First-principles data

* ordered Mg0.5Zn0.5Te in P-4m2, no. 115, (001) surface plane: r2SCAN+rVV10 surface energy 0.48 J/m²
* ε-InAu3, (010) surface plane: PBEsol surface energy 0.85 J/m²
* Al3ErBaSiO3N4 in P63mc, no. 186, (11-20) surface plane: r2SCAN surface energy 1.90 J/m²
* TlZr2N MAX phase, (10-10) surface plane: r2SCAN surface energy 1.38 J/m²
* WLu6O12 in R-3, no. 148, (21-31) surface plane: r2SCAN surface energy 1.13 J/m²
* shandite Sn2Co3S2, (0001) surface plane: r2SCAN surface energy 0.64 J/m²
* MgCdSe2 in P-4m2, (113) surface: r2SCAN+rVV10 surface energy 0.69 J/m²
* Al3PdY3Si2 in P-62m, no. 189, (21-31) surface plane: r2SCAN surface energy 1.35 J/m²
* Nb2Sr3O8 in R-3m, no. 166, (10-11) surface plane: r2SCAN surface energy 0.63 J/m²
* Al2Cu3Pd4 in I4/mmm, no. 139, (116) surface plane: r2SCAN surface energy 1.70 J/m²
* Y3CTe in Cmcm, (010) surface: r2SCAN surface energy 0.62 J/m²
* Zn9Cu7 in Pm-3m, no. 221, (211) surface plane: r2SCAN surface energy 1.39 J/m²
* Ag2CdSiSe3S in Cm, (11-2) surface: r2SCAN surface energy 0.36 J/m²
* CoNb2 in I4/mcm, no. 140, (103) surface plane, no spin: r2SCAN surface energy 2.86 J/m²
* InAgTeS in I212121, no. 24, (011) surface plane: r2SCAN surface energy 0.28 J/m²
* HfK2Te3 in C2/m, no. 12, (110) surface plane: r2SCAN surface energy 0.27 J/m²
* Zn5MnZr6 in P4/mmm, no. 123, (102) surface plane: r2SCAN surface energy 1.87 J/m²
* ZrGd2O5 in Pnma, no. 62, (210) surface plane: r2SCAN surface energy 0.91 J/m²
* Zn2BaSb2 in Pnma, no. 62, (201) surface plane: PBEsol surface energy 0.53 J/m²
* NiTa2As in P21/m, no. 11, (012) surface plane, no spin: r2SCAN+rVV10 surface energy 2.19 J/m²
* YSbO4 in P21/c, no. 14, (10-2) surface plane: r2SCAN surface energy 1.43 J/m²
* OsLaGe3 in I4mm, no. 107, (213) surface plane: r2SCAN surface energy 1.32 J/m²
* HoTi2Ga4 in I4/mmm, (001) surface: r2SCAN surface energy 1.54 J/m²
* Na3LiWO5 in P-1, (001) surface: r2SCAN surface energy 0.59 J/m²
* AgPtPS2 in P21/c, (100) surface: r2SCAN+rVV10 surface energy 0.23 J/m²
* Ta4GaSi in P4/mcc, (112) surface: r2SCAN surface energy 2.55 J/m²
* Hg4In5Te in R-3m, (10-14) surface: r2SCAN+rVV10 (remark: perhaps lowered by a distortion) surface energy 0.50 J/m²
* ordered Ga0.5Al0.5N in Pna21, no. 33, (320) surface plane: r2SCAN surface energy 2.23 J/m²
* Zn2SrSb2 in P-3m1, no. 164, (10-12) surface plane: r2SCAN+rVV10 surface energy 0.60 J/m²
* ZrFeF6 in R-3, no. 148, (01-12) surface plane: r2SCAN (remark: may be polar) surface energy 1.01 J/m²
* Zr2HfN4 in Cmcm, no. 63, (001) surface plane: r2SCAN (remark: may be polar) surface energy 1.69 J/m²
* Pd3La2Si in R-3m, no. 166, (11-26) surface plane: r2SCAN (remark: perhaps lowered by a distortion) surface energy 0.92 J/m²